Calculated properties

zinc blende beryllium sulfide was studied in LDA (VWN), where its hole mass (harmonic mean over directions) equals 0.453 m_e.
SrLi6F8 [R-3] was studied in PBEsol (remark: doubtful), where its hole mass (harmonic mean over directions) equals 3.997 m_e.
Within r²SCAN, BeCdHgS3 [P3m1, #156] is found to have a hole mass (harmonic mean over directions) of 0.412 m_e, a shear modulus (Hill average) of 17.49 GPa, a Young's modulus (Hill average) of 48.16 GPa, an elastic constant C11 of 77.60 GPa and an elastic constant C12 of 52.20 GPa.
Within r²SCAN, RbBaRhF6 [F-43m, #216] (remark: doubtful) is found to have a hole mass (harmonic mean over directions) of 6.461 m_e.
Within r²SCAN, AgSc4AlSe8 [P-42m, #111] (+1.2% [100] uniaxial strain) is found to have a hole mass (harmonic mean over directions) of 1.206 m_e, an energy relative to the unstrained cell of 0.212 meV/atom and a uniaxial stress, positive in tension of 0.217 GPa.
Within HSE12s, gadolinium vanadate (GdVO4) [P4/nbm, #125] (remark: doubtful) is found to have a hole mass (harmonic mean over directions) of 1.975 m_e.
Within r²SCAN+D3(BJ), AlGaS2 [Cm, #8] is found to have a hole mass (harmonic mean over directions) of 0.577 m_e.
Cu3AgZn2Si2S8 [C2, #5] was studied in PBEsol, where its hole mass (harmonic mean over directions) equals 0.488 m_e.
Within r²SCAN, C3H5NS2 [P-1, #2] (at 6 GPa) is found to have a hole mass (harmonic mean over directions) of 0.910 m_e.
Within LDA (VWN), Ge3Cl4Br2 [P-3m1, #164] is found to have a hole mass (harmonic mean over directions) of 1.167 m_e.
strontium zinc tungstate (Sr2ZnWO6) [Fm-3m, #225] was studied in PBEsol (remark: doubtful), where its hole mass (harmonic mean over directions) equals 0.683 m_e.
MgZn5S3Te3 [P3m1] was studied in GLLB-SC, where its hole mass (harmonic mean over directions) equals 0.306 m_e.
InAl3P2SbAs [Cm, #8] (biaxial ε_∥ = -1%, (100) plane) was studied in PBEsol, where its hole mass (harmonic mean over directions) equals 0.231 m_e, its energy relative to the unstrained cell equals 2.427 meV/atom and its mean in-plane stress, positive in tension equals -1.528 GPa.
Within r²SCAN+D3(BJ), CdN6 [P2_1/c, #14] is found to have a hole mass (harmonic mean over directions) of 1.694 m_e.
Cs2LiNF6 [Fm-3m] (at 6 GPa) was studied in HSE06 (remark: doubtful), where its hole mass (harmonic mean over directions) equals 3.142 m_e.
C8H8N18O8 [P-1, #2] (biaxial ε_∥ = +1%, (001) plane) was studied in LDA, where its hole mass (harmonic mean over directions) equals 5.514 m_e.
Within MGGAC, lithium niobate-type magnesium titanate is found to have a hole mass (harmonic mean over directions) of 1.984 m_e.
BSiPN4 [R3, #146] was studied in N12, where its hole mass (harmonic mean over directions) equals 1.201 m_e.
MnSe [R-3m] was studied in PBEsol, where its hole mass (harmonic mean over directions) equals 0.178 m_e and its largest spin moment on one atom equals 4.081 μB.
Within rMGGAC, CsSbTe2 [R3m, #160] (remark: doubtful) is found to have a hole mass (harmonic mean over directions) of 1.253 m_e.
YGeNO2 [I2_12_12_1, #24] (lattice parameters set to YTiNO2 values) was studied in PBEsol, where its hole mass (harmonic mean over directions) equals 1.528 m_e.
Within mBJ, Li2MgPbS4 [I-4, #82] is found to have a hole mass (harmonic mean over directions) of 1.073 m_e.
GaAlAs2 [P3m1, #156] was studied in TM, where its hole mass (harmonic mean over directions) equals 0.211 m_e.
SnAsSe [Pnna] (on the lattice of GeAsSe) was studied in r²SCAN+rVV10, where its hole mass (harmonic mean over directions) equals 0.452 m_e.